First-principles data

[PBEsol + non-self-consistent spin-orbit coupling on rescaled r2SCAN geometries] W (Im-3m), freestanding 0.48 nm (100) film, 3 atomic layers (remark: functionals differ widely on its moments; run without spin, though it may be magnetic): density of states at the Fermi level = 1.90 states/(eV atom)
[HSE06//r2SCAN+rVV10] (0001)-oriented α-Al2O3 with 15.3 HF/nm² adsorbed on a previously adsorbate-free surface, 1.37 nm² cell (remark: a rebuilt layer, which a real surface needn't reach): E_HOMO of the slab (vs. vacuum level) = -8.61 eV, CBM of the slab vs. vacuum = -2.41 eV
[scalar-relativistic r2SCAN] an isolated pair of neutral O and In atoms, lowest electronic state found, relative to the separate atoms (remark: not checked against measurements): interaction potential at an internuclear distance of 0.2 Å = 7380.1 eV, interaction potential at an internuclear distance of 0.25 Å = 4562.6 eV, interaction potential at an internuclear distance of 0.3 Å = 2983.9 eV, interaction potential at an internuclear distance of 0.35 Å = 2058.9 eV, interaction potential at an internuclear distance of 0.4 Å = 1481.4 eV, interaction potential at an internuclear distance of 0.45 Å = 1086.6 eV
[DFT (LDA)] antipolar orthorhombic (Pbca) ZrO2 with Al on 6.25% of cation sites, compensating vacancies on 1.56% and uncompensated vacancies on 3.12% of O sites, stress-free, one quasi-random Zr30Al2O61 cell (remark: not checked against measurements): shortest lattice parameter of the pseudocubic cell = 4.974 Å, intermediate-length cell edge in the pseudocubic setting = 5.003 Å, longest edge of the pseudocubic cell = 5.166 Å
[PBE0-D3(BJ)//ωB97X-D3(BJ)] Br⁻ formation via the gas-phase ion-pair process VBr + e → Br⁻ + V⁺ + e (remark: not checked against measurements): thermodynamic threshold energy at 0 K = 7.20 eV
[DFT-r2SCAN] hcp Ru(0001) / 6 atomic planes of Ta-terminated anti-CdI2-type Ta2N(0001) / hcp Ru(0001) junction, listed from the bottom up, matched at 9:7:9 surface cells, strained by up to 0.2%, each crystal's close-packed rows turned from the last one's by 19° then 19° (remark: an idealized interface): interfacial interlayer distance at the upper Ta2N/Ru interface = 2.25 Å, shortest interfacial N-Ru distance, Ta2N to top Ru = 3.57 Å, shortest interfacial Ta-Ru distance, Ta2N to top Ru = 2.47 Å
[DFT-r2SCAN] a-In–Ga–Zn–O with cation ratio In:Ga:Zn = 1:1:4, Zn atom (bonded to 4 O; 3.71 Å from the defect) at an O vacancy holding one H (charge +1; as H on metal; the missing O was bonded to 4 Zn; nearest metals Zn at 2.1 Å, Zn at 2.3 Å, Zn at 2.4 Å, Zn at 2.6 Å and Zn at 3.3 Å) (remark: such values missed their lab check; a learned potential made the glass; includes a lasting rearrangement of the glass): C_Q(⁶⁷Zn) = 16.2 MHz, electric field gradient asymmetry parameter = 0.82
[RPBE on PBEsol geometries] Cu (Fm-3m), Zr_Cu at the 1/2⟨110⟩ edge dislocation, Burgers vector 1/2⟨110⟩, line along ⟨112⟩, glide plane (111), one defect per 8.7 Å of line (remark: the same calculation in r2SCAN missed its lab check): binding energy to the dislocation (positive = attractive) = 0.46 eV
[r2SCAN+rVV10] α-cristobalite SiO2(101) with 4.9 single Si-OH groups per nm², reaction O-H* + ZrCp(NMe2)3 → O-Zr(C5H5)(NMe2)2* + HNMe2 (first ligand exchange), 1.63 nm² cell (remark: the saddle covers only a later part of the step): transition-state interatomic distance of the H–N bond made in the reaction = 1.04 Å, transition-state interatomic distance of the Zr–O bond made in the reaction = 2.92 Å, TS bond length of the O–H bond that is cleaved = 1.78 Å, TS bond length of the Zr–N bond that is cleaved = 2.33 Å, lower bound on the TS imaginary frequency = 56 cm⁻¹
[r2SCAN-D4/SMD//B3LYP-D4] the aqueous cleavage of the Si-N bond of Si(OH)3-NH2 (a cluster model of silicon nitride) by NH2OH (by its O), 3 further explicit waters, etchant at 1 mol/L, associative path (remark: this method missed its lab check; in ωB97M-V/SMD it lies below a neighboring minimum, so is no barrier from that side): Gibbs free energy change from the isolated reactants to the second transition state (hydrogen transfer) at 25 °C = 5.8 kJ mol⁻¹
[ωB97X-D3(BJ)] the reactant complex of the gas-phase oxidative addition Ru(CO)3 + HCl → RuHCl(CO)3, singlet: length of the Cl–H bond that is cleaved in the reaction = 1.29 Å, Cl-H Mayer bond order (bond broken by the reaction) = 0.94, separation of the ruthenium and chlorine atoms between which the reaction forms a bond = 2.48 Å, Mayer bond order of the new Ru–Cl bond made by the reaction = 0.33, separation of the ruthenium and hydrogen atoms between which the reaction forms a bond = 3.07 Å, Mayer bond order of the new Ru–H bond made by the reaction = 0.00
[HSE06+rVV10 on r2SCAN+rVV10 geometries] isolated Ta atom on free-standing monolayer 1H-MoS2 with one Nb-for-Mo substitution (remark: the same calculation in r2SCAN+rVV10 missed its lab check): saddle-point energy for passing through, measured from the free-atom limit = -3.08 eV, saddle-point energy for permeation through the sheet, relative to an adatom on the pristine sheet = -0.16 eV
[B2GP-PLYP-D3(BJ)//ωB97X-D3(BJ)] gas-phase dissociative electron attachment e⁻ + SiMe2(SiH3) → SiMe2⁻ + SiH3 (remark: not checked against measurements): thermodynamic threshold energy at 0 K = 1.90 eV
[DFT-PBEsol] wurtzite-structure Al0.75Sc0.25N with 8.33% of its cation sites occupied by Y, stress-free, one quasi-random Al32Sc12Y4N48 cell, uniform polarization reversal through the layered hexagonal structure (remark: not checked against measurements): ferroelectric switching energy barrier = 88.5 meV per formula unit, energy difference between the reversed and initial states at fixed dopant positions = 12.7 meV per formula unit
[PBE0-D3(BJ) on r2SCAN+rVV10 geometries] a-C:H (36 at.% H, C96H54), reaction C=C + HF → C(F)-CH of one molecule with one C=C bond, at one 1.32 Å bond picked as typical, with the attacked C bonded to 3 C, and the double bond's other C to 3 C at angles of 116° and 126° to the bond (remark: the glass is a bond-switching model): calculated electronic gap of the cell at k = 0 before the gas molecule enters = 3.52 eV, calculated reactant-state energy gap of the cell at the Gamma point (molecule alongside) = 3.44 eV, calculated E_g(Γ) at the transition state = 2.64 eV, calculated E_g(Γ) of the product cell = 3.43 eV
[r2SCAN ΔSCF on r2SCAN+rVV10 geometries] Ir(111) with a quarter monolayer of O adsorbed at fcc hollows in a (2×2) pattern, C atom (in CH3; bonded to 3 H, and to O of the surface) of reacted AlMeCl2 (split into AlCl2 (on Ir and O) and CH3 (on O)), coverage 0.98 per nm² (remark: not checked against measurements; other products may be lower): core-level C 1s binding-energy shift (relative to C bonded to 3 H and Al in gaseous AlMeCl2, after adding the adsorbate-free surface's work function) = 0.64 eV, initial-state part of the C 1s shift (relative to C bonded to 3 H and Al in gaseous AlMeCl2, after adding the adsorbate-free surface's work function) = 2.35 eV, final-state (screening) part of the C 1s shift (relative to C bonded to 3 H and Al in gaseous AlMeCl2, after adding the adsorbate-free surface's work function) = -1.71 eV
[LAK ΔSCF on r2SCAN geometries] amorphous In-Ga oxide (In:Ga = 3:1), Ga atom (neighbours O at 1.84, 1.84, 1.90 and 1.93 Å; nearest metal In at 3.03 Å), defect-free, quenched sample 3 (remark: not checked against measurements; a learned potential made the glass): Ga 2p core-level binding energy shift relative to the Ga average in the defect-free film = 0.29 eV
[rev-vdW-DF2] CH3NCH2 adsorbed on Si/Ti-terminated Ti5Si3(0001) (remark: the program warned about an electronic state): change in zero-point vibrational energy (ZPVE) upon adsorption = 0.01 eV, net charge of the adsorbed species by Bader analysis = -1.21 e, ΔWF on adsorption, 1.44 nm² per adsorbate = -0.52 eV, highest harmonic vibrational frequency of the adsorbate = 2985 cm⁻¹
[ωB97M-V/SMD//B3LYP-D4] the aqueous cleavage of the Si-N bond of Si(OH)3-NHSiH3 (a cluster model of silicon nitride) by H2F3⁻, 3 further explicit waters, etchant at 1 mol/L, associative path (remark: this method missed its lab check; ωB97M-V's Si-N barriers are far below those from measured etch rates): maximum Gibbs energy rise from the reactants or any minimum to a later transition state at 25 °C = 50.9 kJ mol⁻¹, base-10 logarithm of the per-bond Eyring rate in s⁻¹ at 25 °C and an etchant concentration of 1 mol L⁻¹ = 3.9, log10 of the bimolecular Eyring rate constant per bond (L mol⁻¹ s⁻¹, 25 °C, dilute limit) = 3.9
[r2SCAN+rVV10] monoclinic (P21/c) ZrO2 with La on 6.25% of the cation sites, Ga on 6.25% of the cation sites and compensating vacancies on 3.12% of the O sites, stress-free, one quasi-random Zr28La2Ga2O62 cell: average effective coordination number of La = 6.9, mean interatomic distance from La to its bonded neighbors = 2.408 Å, average effective coordination number of Zr = 6.5, mean interatomic distance from Zr to its bonded neighbors = 2.137 Å, average effective coordination number of Ga = 4.5, mean interatomic distance from Ga to its bonded neighbors = 1.951 Å
[r2SCAN + harmonic transition-state theory] a regular In-O bond near the interface of amorphous HfO2 on amorphous In3GaZn2O8, 2.3 Å into the amorphous In3GaZn2O8 from interface 1, total charge 0, reaction: In-O + H2 → In-H + H-O (remark: one path at one site in one model; the bonds that change differ from those named; only H's modes are counted; no tunnelling; not checked against measurements): hydrogen-to-deuterium isotope effect on the forward reaction rate at 125 °C = 2.1, hydrogen-to-deuterium isotope effect on the forward reaction rate at 400 °C = 2.0, reverse H/D kinetic isotope effect at 125 °C = 2.9, reverse H/D kinetic isotope effect at 400 °C = 2.1
[r2SCAN+rVV10//rev-vdW-DF2] SiF4* on Mo(321) (remark: the same calculation in rev-vdW-DF2 missed its lab check on binding energies): harmonic Gibbs free energy of adsorption at 10 Pa and 200 °C = 0.64 eV, harmonic Gibbs free energy of adsorption at 10 Pa and 300 °C = 0.85 eV, harmonic Gibbs free energy of adsorption at 10 Pa and 400 °C = 1.05 eV
[rev-vdW-DF2] Al(CH3CH(CH2)CH3)2(EtCp) adsorbed on Al/Co-terminated CoAl(110) (remark: the program warned about an electronic state): change in zero-point vibrational energy (ZPVE) upon adsorption = -0.11 eV, net charge of the adsorbed species by Bader analysis = -0.83 e, ΔWF on adsorption, 1.6 nm² per adsorbate = -0.71 eV, highest harmonic vibrational frequency of the adsorbate = 3054 cm⁻¹
[LAK on r2SCAN geometries] a-Ga2O3, O atom (bonded to 3 Ga; 3.24 Å from the defect) at interstitial H (charge +1; as a hydroxyl; nearest metals Ga at 2.4 Å, Ga at 2.5 Å, Ga at 2.5 Å, Ga at 2.7 Å and Ga at 2.8 Å) (remark: such values missed their lab check; a learned potential made the glass): C_Q (e²qQ/h) of ¹⁷O = 5.40 MHz
[HSE06 on r2SCAN geometries] amorphous In-Ga-Zn oxide (In:Ga:Zn = 3:1:2), In atom (bonded to 5 O at 2.05 to 2.34 Å), defect-free, quenched sample 6 (remark: such values missed their lab check, which had only other elements; a learned potential made the glass): ¹¹⁵In quadrupolar coupling constant C_Q = -225 MHz
[r2SCAN+rVV10] (01-12) face of α-AlF3 after addition of one AlF3 formula unit, added Al atom (originally bonded to 5 F) carrying 1 CO, 1.92 nm² cell (remark: a state may be metastable): atoms-in-molecules (AIM) Bader charge of Al = 2.62 e, total Bader charge on the ligands = 0.02 e, outward shift of the Al atom = 0.54 Å, shortest Al–surface bond length = 1.79 Å, number of unbroken bonds between the Al atom and the surface = 2
[r2SCAN+rVV10] dimer-reconstructed Si(100)-(2×1) surface with each dimer atom capped by one Cl, etch step (*Ge)2SiCl2 + Cl(g) → (*Ge)SiCl3 + *Ge• (Cl• breaking the Si-Ge back bond, from the Si side; once the site has reacted with 1 Cl2; Ge in place of two of the site's Si neighbours), 1.18 nm² cell (remark: this method missed its lab check on barriers; includes the strain of a crowded layer; semilocal DFT tends to lower or remove radicals' barriers; the path was followed in a higher electronic state; the saddle may be that of another motion; without the halogen atom's spin-orbit coupling): ΔE_TS (relative to the separated reactants) = -0.32 eV
[scalar-relativistic r2SCAN] Br + Zr system (two neutral atoms in free space), lowest electronic state found, positive if the Zr end is positive: dipole moment at a separation of 2.2 Å = 1.97 D
[r2SCAN (VASP)] GaP (F-43m), Zr on Ga's site at the antiphase boundary on (110), after sliding sideways from the ideal structure, charge +1, relative to its site in the bulk (remark: not checked against measurements; the reference site may not be converged): segregation energy at a site with 3 phosphorus and 1 gallium neighbours, 0.9 Å from the fault centre = 0.577 eV, segregation energy at a site with 4 phosphorus neighbours, 2.9 Å from the fault centre = -0.138 eV, segregation energy at a site with 4 phosphorus neighbours, 4.9 Å from the fault centre = -0.038 eV, segregation energy at a site with 4 phosphorus neighbours, 6.8 Å from the fault centre = -0.033 eV
[r2SCAN+rVV10//rev-vdW-DF2] adsorbed SiCl3F on the Si-terminated (011) facet of PtSi (axes chosen so that b < a < c) (remark: the same calculation in rev-vdW-DF2 missed its lab check on binding energies): harmonic Gibbs free energy of adsorption at 10 Pa and 200 °C = 0.79 eV, harmonic Gibbs free energy of adsorption at 10 Pa and 300 °C = 1.02 eV, harmonic Gibbs free energy of adsorption at 10 Pa and 400 °C = 1.26 eV
[optB88-vdW//rev-vdW-DF2] chd adsorbed on Si-terminated C54-TiSi2(111), chd: 1,3-cyclohexadiene (remark: the same calculation in rev-vdW-DF2 missed its lab check): adsorption energy (negative values indicate binding) = -0.88 eV, formation energy relative to CH4(g) and H2(g) = 5.62 eV
[rev-vdW-DF2] CH2C(O)CHCCHC adsorbed on Rh(111): minimum adsorbate–surface C–Rh distance = 1.95 Å, minimum adsorbate–surface O–Rh distance = 2.04 Å, longest C-C bond length in the adsorbate = 1.47 Å, intra-adsorbate C–O bond length = 1.31 Å